Calculated properties

hexagonal La2O3 in P-3m1, F on O's site next to a vacancy of O, charge -1, spin 1, on the O site with 6 La at a mean 2.73 Å and the O site with 4 La at a mean 2.39 Å, about Cs symmetry, nucleus: La with 6 O at 2.41 to 3.04 Å, with the most spin; PBEsol on HSE06 geometries (remark: hardly checked against measurements for such a metal; the orbital term is left out, and may be large; the isotropic part lacks core polarization); isotropic ¹³⁹La hyperfine coupling a: 123 MHz; axial ¹³⁹La hyperfine coupling b (A∥ = a + 2b): 5.81 MHz